First-principles data

crystal, space group, functional, result, measured
ScMg5In2, Amm2, r²SCAN, reflectance (450 nm) 66 %; reflectance (550 nm) 66 %; reflectance (633 nm) 69 %; reflectance (650 nm) 70 %, -
Fr5AgO2Se, P4/mmm, r²SCAN+rVV10, mean Bader basin volume (Fr) 42.4 Å³; mean Bader basin volume (Ag) 33.8 Å³; mean Bader basin volume (O) 16.2 Å³; mean Bader basin volume (Se) 52.0 Å³, -
Na2USn2S6, C2/m, r²SCAN + spin-orbit coupling, r2SCAN gap with the coupling 0.36 eV, -
LiBaCeBr6, P-31c, r²SCAN+U, site moments (Ce) 1.01 μB, -
Ca2Pd4ZnSi3, P-4m2, r²SCAN, width of hyperbolic range 0.00 eV; mean interband ε2 from 800 to 2500 nm 37, -
Mg6In2Al, P-62m, r²SCAN, nearest neighbours (Mg–Al) 2.88 Å; nearest neighbours (Mg–In) 2.97 Å, -
SmNi4Si, Cmmm, r²SCAN, colour CIELAB (L*) 82; colour CIELAB (a*) 1; colour CIELAB (b*) 6; colour CIELAB (C*) 6, -
V4C2PS, P-6m2, r²SCAN, volume 11.1 Å³/atom, -
LiSr2Pt4Si3, P-4m2, r²SCAN, nearest neighbours (Pt–Si) 2.44 Å; nearest neighbours (Li–Pt) 2.51 Å; nearest neighbours (Sr–Pt) 3.23 Å, -
TlLa5S8, I-4, r²SCAN, energy above hull 10 meV/atom; cohesive energy 5.53 eV/atom; density 5.56 g/cm³; formation energy with spin-orbit coupling -2.277 eV/atom, "TlLa5S8 (Th3P4 type, I-43d): density 5.63 g/cm³ (X-ray density)"
Ca2Mg2Zn15, R-3m, r²SCAN, reflectance (450 nm) 73 %; reflectance (550 nm) 73 %; reflectance (633 nm) 70 %; reflectance (650 nm) 70 %, -
GaAl2P3, Cc, r²SCAN + spin-orbit coupling, valence split off energy 0.065 eV; valence spin splitting 0.00 meV; conduction spin splitting 0.00 meV, -